Calculated properties

Crystal & Symmetry & Case & Functional & Result \\
\hline
C$_3$H$_3$BrN$_2$S$_3$ & P2$_1$/m, No. 11 & -0.5% isotropic strain within the (001) plane & HSE06+D3(BJ) & calculated smallest direct gap 2.336 eV \\
SbOCl & P4/nmm & on the lattice of SbOBr & HSE06+D3 & calculated smallest direct gap 4.103 eV; median energy of the optical transitions 6.816 eV \\